1. α-cristobalite SiO2(101) with a single-silanol density of 4.9 nm⁻², reaction O-Ti(OEt)3* + H2O → O-Ti(OH)(OEt)2* + EtOH (co-reactant's ligand exchange; following O-H* + Ti(OEt)4 → O-Ti(OEt)3* + EtOH; the grafted Ti is bonded to one O of the surface), periodic cell with a 1.63 nm² cross section: r²SCAN+rVV10 (remark: not checked against measurements) reactant adsorption energy (negative if bound) -0.73 eV, reaction energy from separated reactants to separated products 0.32 eV, ΔE from infinitely separated reactants to infinitely separated products for the best of the sites tested 0.20 eV, reaction energy ΔEr before product desorption, referenced to the separated reactants -0.69 eV, energy required to desorb the gaseous product 1.01 eV
2. α-Al2O3(0001) hydroxylated to 15.3 bridging OH/nm², reaction O-H* + SiMeCl3 → O-SiMeCl2* + HCl (first ligand exchange), periodic cell with a 1.37 nm² cross section: rev-vdW-DF2//r²SCAN+rVV10 (remark: not checked against measurements) reactant adsorption energy (negative if bound) -0.48 eV, reaction energy from separated reactants to separated products -0.27 eV, ΔE from infinitely separated reactants to infinitely separated products for the best of the sites tested -0.37 eV